trigonal Ge3TeSe2 (P-3m1), point defect v_Te^× by r2SCAN+rVV10 => change of the net moment by a vacancy 0.00 μB
monoclinic LaYO2(O2) (Cm), point defect Sr_La by r2SCAN, against HSE06's band edges => defect's acceptor level, above the valence-band top 1.32 eV, defect's deepest level, from the nearer band edge 1.32 eV